DFT results

Task: estimate the DFT-r2SCAN result for Pb4CdSTe4 (R3m).
Answer: reciprocal of the direction-averaged inverse hole effective mass 0.247 m_e

Q: What does r2SCAN+D3(BJ) give for VN2F4 (P-1) (remark: doubtful)?
A: The reciprocal of the direction-averaged inverse hole effective mass is 6.983 m_e.